{"compound": "SrRuCoAs2", "space_group": "I-4m2", "method": "DFT (PBEsol)", "resistivity times mean free path, ρλ (in the basal plane) [10⁻¹⁶ Ω m²]": 18.56, "resistivity times mean free path, ρλ (along c) [10⁻¹⁶ Ω m²]": 21.75, "Poisson's ratio (Hill average)": 0.285, "longitudinal speed of sound in a polycrystal [km/s]": 4.554, "transverse speed of sound in a polycrystal [km/s]": 2.496, "elastic Debye temperature [K]": 313.5}
{"compound": "tetragonal TaV", "space_group": "No. 129", "method": "r2SCAN meta-GGA", "resistivity times mean free path, ρλ (in the basal plane) [10⁻¹⁶ Ω m²]": 4.342, "resistivity times mean free path, ρλ (along c) [10⁻¹⁶ Ω m²]": 5.452}
{"compound": "hexagonal AgCa3", "space_group": "No. 187", "system": "in the Ca3Mg lattice", "method": "DFT (PBEsol)", "resistivity times mean free path, ρλ (in the basal plane) [10⁻¹⁶ Ω m²]": 19.26, "resistivity times mean free path, ρλ (along c) [10⁻¹⁶ Ω m²]": 16.50}
{"compound": "tetragonal Pt3BaP", "space_group": "No. 99", "method": "DFT (PBEsol)", "resistivity times mean free path, ρλ (in the basal plane) [10⁻¹⁶ Ω m²]": 17.42, "resistivity times mean free path, ρλ (along c) [10⁻¹⁶ Ω m²]": 11.89, "Poisson's ratio (Hill average)": 0.366, "longitudinal speed of sound in a polycrystal [km/s]": 3.781, "transverse speed of sound in a polycrystal [km/s]": 1.738, "elastic Debye temperature [K]": 219.1}
{"compound": "hexagonal Ga2La", "space_group": "No. 191", "method": "DFT (PBEsol)", "resistivity times mean free path, ρλ (in the basal plane) [10⁻¹⁶ Ω m²]": 15.52, "resistivity times mean free path, ρλ (along c) [10⁻¹⁶ Ω m²]": 20.44}
{"compound": "Ir3Rh", "space_group": "P4/mmm", "method": "r2SCAN meta-GGA", "resistivity times mean free path, ρλ (in the basal plane) [10⁻¹⁶ Ω m²]": 3.971, "resistivity times mean free path, ρλ (along c) [10⁻¹⁶ Ω m²]": 4.345}
{"compound": "MgLu2Zn", "space_group": "P4/mmm", "system": "on the lattice of MgLa2Zn", "method": "DFT (PBEsol)", "resistivity times mean free path, ρλ (in the basal plane) [10⁻¹⁶ Ω m²]": 13.83, "resistivity times mean free path, ρλ (along c) [10⁻¹⁶ Ω m²]": 14.78}
{"compound": "Hf2Nb2Cu", "space_group": "I4/mmm", "method": "DFT (PBEsol)", "resistivity times mean free path, ρλ (in the basal plane) [10⁻¹⁶ Ω m²]": 7.349, "resistivity times mean free path, ρλ (along c) [10⁻¹⁶ Ω m²]": 18.73, "Poisson's ratio (Hill average)": 0.337, "longitudinal speed of sound in a polycrystal [km/s]": 4.351, "transverse speed of sound in a polycrystal [km/s]": 2.156, "elastic Debye temperature [K]": 276.0}
{"compound": "rhombohedral Ga2NiY", "space_group": "No. 166", "system": "in the YNiSi2 lattice", "method": "DFT (PBEsol)", "resistivity times mean free path, ρλ (in the basal plane) [10⁻¹⁶ Ω m²]": 10.36, "resistivity times mean free path, ρλ (along c) [10⁻¹⁶ Ω m²]": 29.29}
{"compound": "Ti2CuZn", "space_group": "I4/mmm", "method": "r2SCAN meta-GGA", "resistivity times mean free path, ρλ (in the basal plane) [10⁻¹⁶ Ω m²]": 5.336, "resistivity times mean free path, ρλ (along c) [10⁻¹⁶ Ω m²]": 11.03}
{"compound": "tetragonal CuNiZrSi2", "space_group": "No. 119", "method": "DFT (PBEsol)", "resistivity times mean free path, ρλ (in the basal plane) [10⁻¹⁶ Ω m²]": 17.09, "resistivity times mean free path, ρλ (along c) [10⁻¹⁶ Ω m²]": 17.10, "Poisson's ratio (Hill average)": 0.276, "longitudinal speed of sound in a polycrystal [km/s]": 6.737, "transverse speed of sound in a polycrystal [km/s]": 3.750, "elastic Debye temperature [K]": 519.8}
{"compound": "rhombohedral AlTi2N", "space_group": "No. 166", "method": "r2SCAN meta-GGA", "resistivity times mean free path, ρλ (in the basal plane) [10⁻¹⁶ Ω m²]": 14.97, "resistivity times mean free path, ρλ (along c) [10⁻¹⁶ Ω m²]": 14.82, "energy relative to the P63/mmc structure [meV/atom]": 67.71}
{"compound": "tetragonal silicon phosphide", "space_group": "No. 107", "method": "optB88-vdW", "resistivity times mean free path, ρλ (in the basal plane) [10⁻¹⁶ Ω m²]": 7.811, "resistivity times mean free path, ρλ (along c) [10⁻¹⁶ Ω m²]": 60.33}
{"compound": "alpha-ditungsten carbide", "space_group": "No. 164", "method": "SG4", "resistivity times mean free path, ρλ (in the basal plane) [10⁻¹⁶ Ω m²]": 8.291, "resistivity times mean free path, ρλ (along c) [10⁻¹⁶ Ω m²]": 5.737}
{"compound": "MgScTa", "space_group": "P3m1", "method": "optPBE-vdW", "resistivity times mean free path, ρλ (in the basal plane) [10⁻¹⁶ Ω m²]": 17.45, "resistivity times mean free path, ρλ (along c) [10⁻¹⁶ Ω m²]": 96.05}
{"compound": "rhombohedral ordered ScTe0.5S0.5", "space_group": "No. 166", "method": "DFT (PBEsol)", "resistivity times mean free path, ρλ (in the basal plane) [10⁻¹⁶ Ω m²]": 24.76, "Poisson's ratio (Hill average)": 0.270, "longitudinal speed of sound in a polycrystal [km/s]": 5.463, "transverse speed of sound in a polycrystal [km/s]": 3.068, "elastic Debye temperature [K]": 371.6}
{"compound": "tetragonal cupric oxide", "space_group": "No. 131", "method": "DFT (PBEsol)", "resistivity times mean free path, ρλ (in the basal plane) [10⁻¹⁶ Ω m²]": 15.62, "resistivity times mean free path, ρλ (along c) [10⁻¹⁶ Ω m²]": 7.898}
{"compound": "tetragonal Pt2Ti", "space_group": "No. 139", "system": "in the HfPt2 lattice", "method": "r2SCAN meta-GGA", "resistivity times mean free path, ρλ (in the basal plane) [10⁻¹⁶ Ω m²]": 12.62, "resistivity times mean free path, ρλ (along c) [10⁻¹⁶ Ω m²]": 17.95}
{"compound": "tetragonal NbTi2ZrGe2", "space_group": "No. 99", "method": "DFT (PBEsol)", "resistivity times mean free path, ρλ (in the basal plane) [10⁻¹⁶ Ω m²]": 10.77, "resistivity times mean free path, ρλ (along c) [10⁻¹⁶ Ω m²]": 22.65, "Poisson's ratio (Hill average)": 0.302}
{"compound": "hexagonal Cu4PtLa", "space_group": "No. 187", "method": "DFT (PBEsol)", "resistivity times mean free path, ρλ (in the basal plane) [10⁻¹⁶ Ω m²]": 20.36, "resistivity times mean free path, ρλ (along c) [10⁻¹⁶ Ω m²]": 9.784, "Poisson's ratio (Hill average)": 0.353, "longitudinal speed of sound in a polycrystal [km/s]": 4.295, "transverse speed of sound in a polycrystal [km/s]": 2.049, "elastic Debye temperature [K]": 273.4}
{"compound": "hexagonal CuZnBa", "space_group": "No. 187", "method": "r2SCAN meta-GGA", "resistivity times mean free path, ρλ (in the basal plane) [10⁻¹⁶ Ω m²]": 13.30, "resistivity times mean free path, ρλ (along c) [10⁻¹⁶ Ω m²]": 16.16}
{"compound": "MgSc2In", "space_group": "P4/mmm", "method": "r2SCAN meta-GGA", "resistivity times mean free path, ρλ (in the basal plane) [10⁻¹⁶ Ω m²]": 15.79, "resistivity times mean free path, ρλ (along c) [10⁻¹⁶ Ω m²]": 21.80}
{"compound": "tetragonal Ga2ZnLa3", "space_group": "No. 123", "method": "DFT (PBEsol)", "resistivity times mean free path, ρλ (in the basal plane) [10⁻¹⁶ Ω m²]": 15.98, "resistivity times mean free path, ρλ (along c) [10⁻¹⁶ Ω m²]": 16.13, "Poisson's ratio (Hill average)": 0.305, "longitudinal speed of sound in a polycrystal [km/s]": 3.599, "transverse speed of sound in a polycrystal [km/s]": 1.907, "elastic Debye temperature [K]": 215.9}
{"compound": "HfMoWC2", "space_group": "R3m", "method": "DFT (PBEsol)", "resistivity times mean free path, ρλ (in the basal plane) [10⁻¹⁶ Ω m²]": 9.352, "resistivity times mean free path, ρλ (along c) [10⁻¹⁶ Ω m²]": 8.825, "Poisson's ratio (Hill average)": 0.297, "longitudinal speed of sound in a polycrystal [km/s]": 5.557, "transverse speed of sound in a polycrystal [km/s]": 2.988, "elastic Debye temperature [K]": 429.1}
{"compound": "hexagonal RuNbGe", "space_group": "No. 187", "method": "r2SCAN meta-GGA", "resistivity times mean free path, ρλ (in the basal plane) [10⁻¹⁶ Ω m²]": 15.20, "resistivity times mean free path, ρλ (along c) [10⁻¹⁶ Ω m²]": 6.305}
{"compound": "rhombohedral CdAgPdBa", "space_group": "No. 160", "system": "in the BaPdAgIn lattice", "method": "r2SCAN meta-GGA", "resistivity times mean free path, ρλ (in the basal plane) [10⁻¹⁶ Ω m²]": 15.69, "resistivity times mean free path, ρλ (along c) [10⁻¹⁶ Ω m²]": 30.30}
{"compound": "HfTiCN", "space_group": "R3m", "method": "vdW-DF2", "resistivity times mean free path, ρλ (in the basal plane) [10⁻¹⁶ Ω m²]": 9.611, "resistivity times mean free path, ρλ (along c) [10⁻¹⁶ Ω m²]": 9.567}
{"compound": "tetragonal AuVTi2", "space_group": "No. 123", "method": "DFT (PBEsol)", "resistivity times mean free path, ρλ (in the basal plane) [10⁻¹⁶ Ω m²]": 7.228, "resistivity times mean free path, ρλ (along c) [10⁻¹⁶ Ω m²]": 10.80, "Poisson's ratio (Hill average)": 0.368, "longitudinal speed of sound in a polycrystal [km/s]": 4.869, "transverse speed of sound in a polycrystal [km/s]": 2.222, "elastic Debye temperature [K]": 299.7}
{"compound": "Hf2C", "space_group": "P-3m1", "method": "r2SCAN meta-GGA", "resistivity times mean free path, ρλ (in the basal plane) [10⁻¹⁶ Ω m²]": 11.20, "resistivity times mean free path, ρλ (along c) [10⁻¹⁶ Ω m²]": 24.59}
{"compound": "SrPdGa", "space_group": "P-6m2", "method": "DFT (PBEsol)", "resistivity times mean free path, ρλ (in the basal plane) [10⁻¹⁶ Ω m²]": 9.867, "resistivity times mean free path, ρλ (along c) [10⁻¹⁶ Ω m²]": 16.50, "Poisson's ratio (Hill average)": 0.363, "longitudinal speed of sound in a polycrystal [km/s]": 3.606, "transverse speed of sound in a polycrystal [km/s]": 1.673, "elastic Debye temperature [K]": 195.4}
{"compound": "tetragonal Ag2YSi2", "space_group": "No. 139", "method": "DFT (PBEsol)", "resistivity times mean free path, ρλ (in the basal plane) [10⁻¹⁶ Ω m²]": 21.12, "resistivity times mean free path, ρλ (along c) [10⁻¹⁶ Ω m²]": 21.32, "Poisson's ratio (Hill average)": 0.274, "longitudinal speed of sound in a polycrystal [km/s]": 5.376, "transverse speed of sound in a polycrystal [km/s]": 2.999, "elastic Debye temperature [K]": 380.3}
{"compound": "rock-salt hafnium nitride", "system": "uniaxial strain ∥ [111]: +0.8%", "method": "DFT (PBEsol)", "resistivity times mean free path, ρλ (in the basal plane) [10⁻¹⁶ Ω m²]": 6.601, "resistivity times mean free path, ρλ (along c) [10⁻¹⁶ Ω m²]": 6.356, "energy relative to the unstrained cell [meV/atom]": 0.671, "uniaxial stress, positive in tension [GPa]": 2.418}